According to r²SCAN, NiLaCa<sub>2</sub>Ba (P4/mmm) has a formation energy per atom of -0.06 eV/atom.
At the r²SCAN level, ScPd12In3 (P4/mmm) shows a formation energy per atom of -0.58 eV/atom.
According to r2SCAN+rVV10, C<sub>4</sub>H<sub>12</sub>Br<sub>4</sub>CuN<sub>2</sub> (C2/c) has a formation energy per atom of -0.32 eV/atom.
According to r²SCAN, AgRuCa<sub>2</sub>N (P4/mmm) has a formation energy per atom of -0.50 eV/atom.
According to r²SCAN, Zn<sub>3</sub>Cu<sub>2</sub>Rh<sub>2</sub> (R-3m) has a formation energy per atom of -0.25 eV/atom.
At the r2SCAN+rVV10 level, FrLiTe (P4/nmm) shows a formation energy per atom of -1.22 eV/atom.
At the r²SCAN level, Na<sub>3</sub>RhN<sub>6</sub>O<sub>12</sub> (R-3m) shows a formation energy per atom of -0.76 eV/atom.
At the r²SCAN level, AgSc<sub>2</sub>La (P4/mmm) shows a formation energy per atom of -0.09 eV/atom.